Computed values

With PET-MAD-S 1.6 (machine-learned potential), we obtain for NaLaO2 (space group R3m) a minimum optical phonon frequency ω_min at the Γ point (imaginary modes negative) of 28.93 cm-1.

With HISS, we obtain for Nb3Ru (space group Fm-3m, #225) (pressure: 5 GPa) a minimum optical phonon frequency ω_min at the Γ point (imaginary modes negative) of 211.9 cm-1.

With PET-OMat-S (machine-learned potential), we obtain for Ti2Mo2C3 (space group C2/m, #12) a minimum optical phonon frequency ω_min at the Γ point (imaginary modes negative) of 179.7 cm-1.

With PET-MAD-S 1.6 (machine-learned potential), we obtain for KLaBaF6 (space group P-6, #174) (in the KLaPbF6 lattice) a minimum optical phonon frequency ω_min at the Γ point (imaginary modes negative) of 54.26 cm-1.